Formula  Space group  Case  Theory  Adsorption energy of N in the RPA [eV]
delta-molybdenum mononitride(10-10)  P63mc, no. 186  sites: 1  RPA, on RPBE's structures  -0.30
SrZnAl(001)  C2/m, no. 12  sites: 1  RPA, on RPBE's structures  -1.12
NbMo(010)  Cmmm, no. 65  sites: 1  RPA, on RPBE's structures  -1.79